[r²SCAN+rVV10] H/Ge(110) at a coverage of one H on every top-layer Ge atom, etch step (*Ge)(*GeH)2GeH + HF(g) + HF(g) → (*Ge)(*GeH)2GeF + HF(g) + H2(g) (HF replacing H, with a second HF as the proton's relay), supercell cross-section 1.36 nm² (remark: not checked against measurements): E(slab with both reactants co-adsorbed) − E(slab) − ΣE(isolated molecules) = -0.53 eV, reaction energy ΔE_r (free reactants → free products) = -0.42 eV, energy of the adsorbed products relative to the separated reactants = -0.91 eV, energy change on desorption of both gaseous product molecules = 0.49 eV